First-principles data

- ordered BeTe0.5Se0.5 (I-42d, #122), temperature: 600 K: DFT (r2SCAN) frequency at 50% cumulative lattice thermal conductivity for 100 nm grains 101 cm⁻¹, frequency at 90% cumulative lattice thermal conductivity for 100 nm grains 156 cm⁻¹
- Ba2Ni(PO4)2 (P21/c, #14): r2SCAN+U first-neighbor distance r(P–O) 1.52 Å, first-neighbor distance r(Ni–O) 2.05 Å, first-neighbor distance r(Ba–O) 2.62 Å
- ZrCl3 (C2/m), at 300 K: r2SCAN+rVV10 frequency at 50% cumulative lattice thermal conductivity for 100 nm grains 45 cm⁻¹, frequency at 90% cumulative lattice thermal conductivity for 100 nm grains 120 cm⁻¹
- barium zirconium titanium oxide (Ba2ZrTiO6) (Fm-3m, #225), conduction electrons: HSE06 + spin-orbit coupling maximum power factor divided by relaxation time at room temperature 23 ×10¹⁰ W/(m K² s), maximum power factor divided by relaxation time at 600 K 64 ×10¹⁰ W/(m K² s), maximum power factor divided by relaxation time at 900 K 100 ×10¹⁰ W/(m K² s)
- rubidium dysprosium sulfide (RbDyS2) (R-3m, #166): r2SCAN+rVV10 rubidium phonon band centre 86 cm⁻¹, dysprosium phonon band centre 107 cm⁻¹, sulfur phonon band centre 223 cm⁻¹
- Al5C3N (P63/mmc, #194), temperature: 600 K: DFT (r2SCAN) heat-carrier mean free path (median) 6.9 nm, median speed of heat-carrying phonons 5.1 km/s, thermal-conductivity-weighted median phonon lifetime 1.5 ps
- PN2H (P2/c, #13): DFT (r2SCAN) (remark: without LO-TO splitting) maximum zone-center phonon frequency (no LO-TO splitting) 3490 cm⁻¹
- Ta3SiC (Cmcm, #63): DFT (r2SCAN) zero-point volume expansion 0.38 % of volume, equilibrium volume at room temperature 14.26 Å3/atom, density ρ at room temperature 13.57 g cm⁻³, B_static 252 GPa, bulk modulus at 0 K 249 GPa, bulk modulus at room temperature 246 GPa